Simulation summary

Q: What does PET-OMAD-S (machine-learned potential) give for rhombohedral ordered Hg0.5Zn0.5Te [R3m] (+3% biaxial strain in the (0001) plane, other dimensions held)?
A: The E_strain is 16.10 meV/atom and the average in-plane stress (tensile positive) is 2.615 GPa.

Q: What does PET-OMat-S (machine-learned potential) give for hexagonal Ge3Hf3N8 [P-6] (+2% biaxial strain in the (0001) plane)?
A: The E_strain is 9.846 meV/atom and the average in-plane stress (tensile positive) is 5.325 GPa.

Task: estimate the PET-MAD-S 1.6+D3(BJ) (machine-learned potential) result for orthorhombic AlAsInP [Pmm2] (+2.4% biaxial strain in the (001) plane, other dimensions held).
Answer: E_strain 12.60 meV/atom and average in-plane stress (tensile positive) 3.361 GPa

Task: estimate the PW91 result for orthorhombic ordered Hf0.25Ti0.75Si [Pmn2_1] (-1.5% biaxial strain in the (001) plane, other dimensions held).
Answer: E_strain 8.076 meV/atom and average in-plane stress (tensile positive) -5.732 GPa

Task: estimate the MACE-MPA-0 (machine-learned potential) result for monoclinic AlB3Cr [Cm] (-3% biaxial strain in the (001) plane, other dimensions held).
Answer: E_strain 31.28 meV/atom and average in-plane stress (tensile positive) -20.24 GPa

Q: What does DFT (PBEsol) give for MgZnO2 [Pmmn] (+1% biaxial strain in the (010) plane)?
A: The E_strain is 1.489 meV/atom and the average in-plane stress (tensile positive) is 2.655 GPa.

Task: estimate the PET-OMat-S+D3(BJ) (machine-learned potential) result for HfZrO4 [P-3m1] (+4.5% shear strain between [1-100] and [11-20]).
Answer: E_strain 11.93 meV/atom and τ 6.165 GPa

Q: What does CHGNet 0.3.0 (machine-learned potential) give for CsMnI3 [P63/mmc] (-1.2% biaxial strain in the (0001) plane)?
A: The E_strain is 0.695 meV/atom and the average in-plane stress (tensile positive) is -0.215 GPa.

Q: What does PET-MAD-S 1.6 (machine-learned potential) give for willemite-II N4Si3 [I-43d] (+2.25% shear strain between [001] and [110])?
A: The E_strain is 3.272 meV/atom and the τ is 4.913 GPa.

Task: estimate the PET-OMat-S (machine-learned potential) result for orthorhombic B4Co2FeNi [Amm2] (+2.4% uniaxial strain along [001]).
Answer: E_strain 4.995 meV/atom and uniaxial stress (+ tensile, − compressive) 8.185 GPa

Q: What does PET-OMat-S (machine-learned potential) give for rhombohedral ordered SrS0.25Se0.75 [R-3m] (+0.5% uniaxial strain along [11-20])?
A: The E_strain is 0.159 meV/atom and the uniaxial stress (+ tensile, − compressive) is 0.323 GPa.

Q: What does r2SCAN meta-GGA give for monoclinic O4SiTi [P2] (-3.6% uniaxial strain along [010], other dimensions held)?
A: The E_strain is 7.208 meV/atom and the uniaxial stress (+ tensile, − compressive) is -3.322 GPa.

Task: estimate the PET-OMAD-S (machine-learned potential) result for InAlP2 [P-4m2] (-1% biaxial strain in the (001) plane).
Answer: E_strain 1.447 meV/atom and average in-plane stress (tensile positive) -1.024 GPa

Q: What does SevenNet-0 (machine-learned potential) give for B3 AlSb (+3% biaxial strain in the (001) plane)?
A: The E_strain is 9.844 meV/atom and the average in-plane stress (tensile positive) is 1.726 GPa.

Task: estimate the GFN1-xTB (tight binding) result for NbW3S8 [P-6m2] (+1.2% biaxial strain in the (0001) plane).
Answer: E_strain 3.308 meV/atom and average in-plane stress (tensile positive) 2.459 GPa

Task: estimate the DFT (PBEsol) result for rhombohedral ClCu3S3Te [R3m] (+4.5% shear strain between [1-100] and [11-20]).
Answer: E_strain 3.235 meV/atom and τ 1.178 GPa

Q: What does PET-MAD-S 1.6 (machine-learned potential) give for 27R-CSi (+1.6% uniaxial strain along [11-20], other dimensions held)?
A: The E_strain is 3.669 meV/atom and the uniaxial stress (+ tensile, − compressive) is 7.015 GPa.

Q: What does PET-OMat-S (machine-learned potential) give for Ni3N [P6322] (+2% biaxial strain in the (0001) plane)?
A: The E_strain is 5.603 meV/atom and the average in-plane stress (tensile positive) is 4.451 GPa.

Task: estimate the GFN1-xTB (tight binding) result for a sheet of MoSe2 (+2% uniaxial strain in its plane, at right angles to a shortest lattice vector).
Answer: E_strain 2.880 meV/atom and uniaxial membrane stress (negative in compression) 1.379 N/m

Q: What does DFT (PBEsol) give for trigonal H3Li2Na [P-3m1] (-2% uniaxial strain along [11-20])?
A: The E_strain is 0.883 meV/atom and the uniaxial stress (+ tensile, − compressive) is -1.457 GPa.

Task: estimate the DFT-LDA result for trigonal ordered Ge0.375Si0.625 [P3m1] (-2% biaxial strain in the (0001) plane).
Answer: E_strain 11.73 meV/atom and average in-plane stress (tensile positive) -4.779 GPa

Task: estimate the DFT (PBE) result for orthorhombic BaHf2O6Sn [Amm2] (+1% uniaxial strain along [100]).
Answer: E_strain 1.050 meV/atom and uniaxial stress (+ tensile, − compressive) 2.355 GPa

Q: What does PET-OMat-S (machine-learned potential) give for Mg2NiCd2Zn [F222] (-1% uniaxial strain along [100])?
A: The E_strain is 0.397 meV/atom and the uniaxial stress (+ tensile, − compressive) is -0.699 GPa.

Q: What does PET-OMat-S (machine-learned potential) give for Mo5Ag2 [Fmmm] (-2.25% biaxial strain in the (001) plane)?
A: The E_strain is 19.38 meV/atom and the average in-plane stress (tensile positive) is -8.844 GPa.